[ωB97M-V//ωB97X-D3(BJ)] product complex (PC) for the ligand exchange SiHCl₂CH₃(g) + Al(CH₃)₃(g) → SiHCl(CH₃)₂(g) + Al(CH₃)₂Cl(g), singlet state (remark: not checked against measurements): enthalpy minus the summed enthalpies of the isolated reactants, all at 298 K = -125.2 kJ/mol
[transition-state theory with Eckart tunneling on ωB97M-V//ωB97X-D3(BJ)] the gas-phase ligand exchange BBr3 + GeH4 → BHBr2 + GeH3Br (remark: not checked against measurements): log₁₀ reaction probability per collision (100 °C, high-pressure limit) = -16.4, log₁₀ reaction probability per collision (200 °C, high-pressure limit) = -13.7, log₁₀ reaction probability per collision (300 °C, high-pressure limit) = -12.0, log₁₀ reaction probability per collision (400 °C, high-pressure limit) = -10.7
[GGA-PBEsol] ZnO in the NaCl (B1) structure containing 8.33% sodium and 8.33% aluminum on the metal sites, fully relaxed, single Zn₄₀Na₄Al₄O₄₈ SQS (remark: the same calculation in r2SCAN+rVV10 missed its lab check): energy relative to the wurtzite phase = 120.0 meV per formula unit
[PBEsol + non-self-consistent spin-orbit coupling on rescaled r2SCAN geometries] platinum dialuminide (Fm3̄m, cubic), unsupported (110) film with a thickness of 2.29 nm, made, at 300 K, for charge transport in the [001] direction in a slab of 11 atomic planes (remark: not checked against measurements): width-normalised ballistic conductance for a chemical potential shift of -0.2 eV = 18.1 G₀/nm, width-normalised ballistic conductance for a chemical potential shift of -0.1 eV = 18.4 G₀/nm, width-normalised ballistic conductance for a chemical potential shift of +0.1 eV = 17.1 G₀/nm, width-normalised ballistic conductance for a chemical potential shift of +0.2 eV = 15.9 G₀/nm
[r2SCAN+rVV10] clean Nb(110) slab, etch step CHF3(g) → CHF (on 4 Nb) + 2 F (each on 3 Nb) (CHF3 breaking its C-F bond), 1.23 nm² slab cell (remark: not checked against measurements): adsorption energy before reaction (negative if bound) = -0.21 eV, reaction energy from the separated reactants to the product = -5.40 eV
[r2SCAN ΔSCF on HSE06 geometries] layer of (001)-oriented m-HfO₂ with an amorphous SiO₂ underlayer, Si atom (bonded to 3 O at 1.60 to 1.66 Å and 1 Si at 2.38 Å; 1.4 Å from the defect's centre; 1.4 Å into the amorphous SiO2 from the interface) at an O vacancy (charge 0; 1.9 Å into the amorphous SiO2 from the interface) in a stack (remark: atoms' shifts narrowly missed their lab check; one small model of the interface; the frozen core made Si's shifts 12% too large in test molecules): Si 2p binding energy shift relative to the average inside the defect-free amorphous SiO₂ = -1.12 eV
[B3LYP-D4/C-PCM] saddle point for acidic hydrolysis of the Sn-O bond in Sn(OH)₃-OSn(OH)₃, a cluster model of SnO₂, by H₃O⁺ in water, 2 further explicit waters, etchant at 1 mol/L, hydrolysis; at this point: Sn-O breaks: imaginary-mode frequency ν_i (magnitude) = 50 cm^-1
[DD-PBE0 on HSE06 geometries] wurtzite aluminum nitride, S-Mg pair (S_N–Mg_Al), charge +1, spin 1/2, about Cs symmetry, nucleus: N with 4 Al at 1.87 to 1.90 Å, 2.92 Å from the atom with the most spin, mean of 2 alike: isotropic part of the nitrogen-14 hyperfine tensor = 1.72 MHz, ¹⁴N anisotropic hyperfine constant b (A∥ = a + 2b) = 2.52 MHz, ¹⁴N nuclear quadrupole coupling constant = 0.14 MHz, spin density integrated over the atom's Voronoi cell = 0.043 electrons
[HSE06-D3//r2SCAN+rVV10] NF₃ on H-terminated Si(110), all top-layer Si dangling bonds capped by H, undissociated, 0.80 molecules/nm² (remark: not checked against measurements; at best metastable, as a reacted form is lower in r2SCAN+rVV10): adsorption energy (negative if bound) = -0.11 eV
[PBEsol at r2SCAN's lattice] A-lanthanum oxide, Si-Al pair (Si_La–Al_La), charge -1, C1 symmetry, local vibrational mode: the highest of 7, mainly a stretch of O-Al (remark: its lab check passed, but had no case like this; the structure may be metastable in r2SCAN): harmonic wavenumber = 691 cm^-1
[r²SCAN] monoclinic HfO2 (P21/c), Si on Hf's site next to W on Hf's site, net spin 1 μB at charge +3 and 0 μB at charge +2 (remark: the same atoms are lower as another defect; one charge would lose its carrier to a band; such energies were too low in their lab check): vertical PL energy, conduction band electron captured by the defect at q = +3 = 3.77 eV
[LAK on r2SCAN geometries] amorphous In-Ga-Zn oxide (In:Ga:Zn = 3:2:1), O atom (of those within 4 Å) whose 1s level changes most at interstitial H (charge -1) (remark: such values missed their lab check; a learned potential made the glass; some sites aren't minima in HSE06; some sites include a lasting rearrangement of the glass; most sites probably have a lower form): mean magnitude of the ¹⁷O quadrupolar coupling constant C_Q over 32 sites = 3.27 MHz, smallest absolute ¹⁷O NQCC (C_Q) of 32 oxygen sites = 1.23 MHz, greatest magnitude of C_Q = e²qQ/h for ¹⁷O among 32 sites = 6.52 MHz, variability (1 SD) in the magnitude of the ¹⁷O QCC (C_Q) across 32 sites = 1.40 MHz, unsigned ¹⁷O QCC (C_Q), avg. of the 7 O(2 In, 1 Ga) sites = 4.78 MHz, unsigned ¹⁷O QCC (C_Q), avg. of the 5 O(2 In, 2 Ga) sites = 2.59 MHz